When tetragonal Cs₃Ca₂Br₇ (space group I4/mmm) is calculated with r2SCAN+rVV10, the magnetic moment is 0.0 μB per atom.

We ran DFT-r2SCAN on orthorhombic LuMgNi₂B₈ (space group Amm2) and found that its magnetic moment is 0.0 μB per atom.

When monoclinic Sr₂ScSbO₆ (space group P2₁/c) is calculated with DFT-r2SCAN, the magnetic moment is 0.0 μB per atom.

We ran DFT-r2SCAN on cubic BaHg (space group Pm3̄m) and found that its magnetic moment is 0.0 μB per atom.

We ran DFT-r2SCAN on trigonal dibarium nitride (space group P3̄m1) and found that its magnetic moment is 0.0 μB per atom.

We ran DFT (LDA) on tetragonal Ca₂Sc₂Pb₂O (space group I4/mmm) and found that its magnetic moment is 0.0 μB per atom.

We ran r2SCAN+rVV10 on monoclinic TlGeBrF₂ (space group P2₁/m) and found that its magnetic moment is 0.0 μB per atom.

When tetragonal Rh₃ZnAl₂ (space group P4/mmm) is calculated with DFT-r2SCAN, the magnetic moment is 0.0 μB per atom.